Computed values

formula & space group & method & lattice parameter a [Å] & c lattice constant [Å] & density ρ [g/cm^3] & average distance from each atom to its closest neighbor [Å] \\
\hline
BaSr2GaO4F & I4/mcm & HSE & 6.915 & 11.44 & 5.649 & 2.186 \\